Calculated properties

HSE06 on r2SCAN geometries predicts that a Zn atom (neighbours O at 1.90, 1.93 and 1.94 Å; nearest metal Ga at 2.82 Å; 2.62 Å from the defect) at an O vacancy (charge +1; the missing O was bonded to 2 Ga and 1 Zn; nearest metals Ga at 1.8 Å, Ga at 1.9 Å, Zn at 2.6 Å, Ga at 3.5 Å and Ga at 3.8 Å) in amorphous oxide of Ga and Zn in the atomic ratio 1:1 (remark: not checked against measurements; a learned potential made the glass; the isotropic part lacks core polarization; this form is never the stable one in HSE06) has a ⁶⁷Zn isotropic hf coupling of -2.1 MHz, a ⁶⁷Zn hyperfine coupling A_xx (smallest-magnitude principal value) of -1.3 MHz, an intermediate-magnitude principal component of the zinc-67 hyperfine interaction of -2.4 MHz and a ⁶⁷Zn hyperfine tensor eigenvalue of greatest magnitude of -2.7 MHz. r2SCAN-D4//ωB97X-D3(BJ) gives the gas-phase dissociative electron attachment e⁻ + BuPO3H2 → CH3CHCH2CH2P(O)(OH)2 + H⁻ (parent molecule: butylphosphonic acid) (remark: not checked against measurements) a thermochemical threshold at 0 K of 3.24 eV. B2GP-PLYP-D3(BJ)//ωB97X-D3(BJ) gives electron-impact dissociative attachment of CFBr₂ gas forming CFBr and Br⁻ (remark: not checked against measurements) a thermochemical threshold at 0 K of -1.27 eV. r2SCAN + Boltzmann transport predicts that hexagonal CaPt₅ in P6/mmm (remark: this method missed its lab check) has an electron mean free path λ along a at 295 K, from the ρλ product and the phonon-limited resistivity of 6.96 nm, a phonon-limited electron mean free path at 295 K along the c axis, calculated as ρλ divided by the phonon-limited resistivity of 6.35 nm, a current-weighted electron mean free path along the a axis at 295 K of 7.76 nm and an electron mean free path along [001], weighted by contribution to the current, at 295 K of 7.02 nm. PBE0-D3(BJ) on r2SCAN+rVV10 geometries gives the reaction Si-H + H2S → Si-SH + H2 of one molecule with one Si-H bond in hydrogenated amorphous silicon carbonitride (SiCN:H) with 39% H (modelled as Si36N22C28H54) (lowest found in a search over such bonds) (remark: barely checked against measurements; the glass is a bond-switching model; probably about 0.2 eV too low, to judge by coupled cluster on molecules) an energy of the transition state with respect to the separated reactants (free molecule and glass) of 1.34 eV. LDA on r2SCAN+rVV10 geometries gives a vacuum-separated ZrO₂ (111) slab containing 5 cation planes and constructed from the nonpolar orthorhombic structure (space group Pbcn) (planes indexed using lattice constants 5.0, 5.6, 5.2 Å, after adsorption of 4 H₂O on each face of the 48 Å² cell) (remark: not checked against measurements) a parent bulk phase energy with the monoclinic (P21/c) bulk set to zero of 198.1 meV per cation. optB88-vdW//rev-vdW-DF2 predicts that the reaction AlH(N(CH3)2)2* → Al(N(CH3)2)2* + H* on Al/Ni-terminated NiAl(110) (remark: the same calculation in rev-vdW-DF2 missed its lab check) has an activation energy from the adsorbed reactant of 0.23 eV and an E_TS − E(gas-phase reactant) of -2.42 eV. rev-vdW-DF2 predicts that the PtSe₂(1L)/Ga₂S₃(1L) stack (polar Ga₂S₃, α-In₂Se₃ prototype) (1×1/1×1 stack, matching strain applied to the polar layer, its 6-fold side facing PtSe₂ and its polarization P pointing away) (remark: not checked against measurements) has a layer-layer binding energy of 19.87 meV Å⁻², a spacing of the atomic planes bounding the van der Waals gap of 2.780 Å and an electrostatic potential step ΔV (upper minus lower vacuum) of -1.245 V. optB86b-vdW on r2SCAN geometries gives Co diffusion by exchange with a vacancy in cubic Ir in Fm3̄m (occupying the Ir lattice site, associated with a missing Ir atom) a magnetic moment of Co in the lowest-energy state of 0.77 μ_B. harmonic transition-state theory on RPBE//rev-vdW-DF2 predicts that H loss from H₂O* to give OH* and H* on the Si-terminated (111) facet of CoSi₂ already carrying 10.8 O adatoms per nm² (1.12 nm² surface supercell) (remark: the surface itself rearranges; the layer rearranges into a lower form than its reference; the layer has a lower arrangement that the search missed; the barrier may be too high, as the path starts above the reactants' lowest state; counts from the reactant's rearranged layer; the top may be too high, as its layer is in a higher form than the reactant's; may include a further rebuilding of the surface; may be too fast, as any rise to the separated fragments isn't counted) has a log10(k_f/s⁻¹) at 200 °C of -4.4, a log10(k_f/s⁻¹) at 300 °C of -1.5 and a log10(k_f/s⁻¹) at 400 °C of 0.6. ωB97M-V//ωB97X-D3(BJ) gives electron-impact dissociative attachment of CdBr₂ gas forming CdBr and Br⁻ (remark: not checked against measurements) a thermochemical threshold at 0 K of 0.19 eV. LAK on r2SCAN geometries predicts that an O atom (bonded to 1 In and 2 Ga at 1.84 to 2.24 Å) in amorphous mixed oxide of indium, gallium and zinc in the atomic proportions 1:3:2 (no defects, quench #2) (remark: such values missed their lab check; a learned potential made the glass) has a ¹⁷O quadrupole coupling C_Q (eQV_zz/h) of 5.64 MHz.